| Compound | Symmetry | Case | expt. | Method | Remark | Result |
|---|---|---|---|---|---|---|
| ZrTaTi<sub>2</sub>V<sub>2</sub>Ru<sub>2</sub> | P-4m2 | - | - | HSE06 | - | volume per atom 16.1 Å³/atom |
| CaGeSeO<sub>6</sub> | P312 | - | - | HSE06 | - | formation energy per atom -1.66 eV atom⁻¹ |
| CsBrF6 | R-3m | on the lattice of CsClF6 | - | HSE06+BSE | - | binding energy of the first direct exciton 2.788 eV; excitation energy of the lowest-lying bright excitonic state 2.532 eV; strong-absorption edge at α = 10 × 10⁴ cm⁻¹ 3.143 eV |
| Mg4Au3Ga | R-3m | - | - | PBEsol | - | volume per atom 17.5 Å³/atom |
| layered perovskite Sr<sub>2</sub>Nb<sub>2</sub>O<sub>7</sub> | Cmc2<sub>1</sub> | uniaxially strained by -1% along [100] | unstrained Sr2Nb2O7 (layered perovskite, Cmc21): band gap 4.0 eV | r2SCAN | - | theoretical smallest valence-to-conduction band gap at the same k-point 3.436 eV |
| Sr<sub>4</sub>Au<sub>3</sub>Sb | I4/mmm | - | - | LDA | - | volume per atom 26.9 Å³/atom |
| Ag2CO3 | P21/m | -1.5% uniaxial strain along [100] | - | PBEsol | doubtful | orientationally averaged effective hole mass (harmonic average) 1.059 m₀ |
| C<sub>4</sub>H<sub>4</sub>N<sub>6</sub>S<sub>2</sub> | C2/c | at p = 8 GPa | - | r2SCAN+rVV10 | - | orientationally averaged effective hole mass (harmonic average) 1.823 m₀ |
| TaVGe | Imma | - | - | LDA | - | theoretical VBM–CBM gap 0.00 eV |
| Sr<sub>2</sub>SnGeP<sub>4</sub> | I-4 | - | - | GLLB-SC | - | orientationally averaged effective hole mass (harmonic average) 0.405 m₀ |
| VFeCoGa | F-43m | -0.8% uniaxial strain along [001] | - | r2SCAN | doubtful | volume per atom 11.6 Å³/atom |
| FePd3 | Pmmn | spins parallel | - | PBEsol | - | volume per atom 14.0 Å³/atom |
| CrSi | P213 | +1.5% biaxial strain in the (110) plane | - | vdW-DF2 | doubtful: the average over energy may be far from the value at the Fermi level itself, and can even change the other way | density of states N(E) averaged over approximately E<sub>F</sub> ± 0.2 eV 1.089 states/eV per atom |
| Au2CdGeS4 | Amm2 | - | - | SCAN | - | theoretical VBM–CBM gap 0.00 eV |
| CoNi | Pmma | at 5 GPa | CoNi (Fm-3m) at ambient pressure: saturation moment per atom 1.2 μB (extrapolated to 0 K and infinite field, magnetic induction) | HSE12 | - | net spin moment 1.33 μB per atom |
| Cu<sub>2</sub>C<sub>3</sub>S<sub>3</sub> | P-1 | at p = 6 GPa | - | PBEsol | - | density of states N(E) averaged over approximately E<sub>F</sub> ± 0.4 eV 0.282 states/eV per atom |
| MnS<sub>2</sub> | P6<sub>3</sub>mc | -3.6% biaxial strain parallel to (0001), zero out-of-plane strain | unstrained MnS2 (pyrite, Pa-3): ordered moment 5 μB (for Mn) | optPBE-vdW | - | density of states N(E) averaged over approximately E<sub>F</sub> ± 0.2 eV 0.446 states/eV per atom; DOS spin polarization near E<sub>F</sub> -17.78 %; largest single-site spin moment (m<sub>max</sub>) 2.680 μ_B; average in-plane stress (σ<sub>xx</sub> + σ<sub>yy</sub>)/2 (tensile > 0) -4.219 GPa |
| Sc<sub>3</sub>S<sub>4</sub> | C2/m | - | - | vdW-DF2 | - | density of states N(E) averaged over approximately E<sub>F</sub> ± 0.2 eV 0.328 states/eV per atom |
| Sr<sub>4</sub>TaNbN<sub>2</sub>O<sub>6</sub> | Amm2 | - | - | SevenNet-0+D3(BJ) (machine-learned potential) | - | formation energy per atom -2.59 eV atom⁻¹ |
| LaInHgTe<sub>3</sub> | Cmcm | - | - | PBEsol | - | formation energy per atom -0.72 eV atom⁻¹ |
| LaPt2Ni | P4/mmm | - | - | PBEsol | - | density of states N(E) averaged over approximately E<sub>F</sub> ± 0.2 eV 0.775 states/eV per atom; average Fermi velocity 3.335 10⁵ m/s; isotropic shear modulus μ (Hill approximation) 58.18 GPa; Young's modulus (Voigt–Reuss–Hill average) 155.1 GPa; elastic constant C<sub>11</sub> 212.4 GPa; elastic constant C<sub>12</sub> 120.1 GPa |
| Pb3SnS4 | C2/c | -1.5% uniaxial strain along [001] | - | PET-OMat-S (machine-learned potential) | - | ΔE vs. the undeformed cell 0.936 meV per atom; stress along the uniaxial loading direction (positive for tension) -0.750 GPa |
| C<sub>10</sub>H<sub>24</sub>Cu<sub>2</sub>N<sub>4</sub>O<sub>8</sub> | P-1 | at p = 0.5 GPa | - | HSE06+D3(BJ) | not the ground state | theoretical VBM–CBM gap 3.33 eV |
| scheelite-type BaWO4 | I41/a | started as I41/a | - | HSE06 | - | theoretical smallest valence-to-conduction band gap at the same k-point 6.263 eV |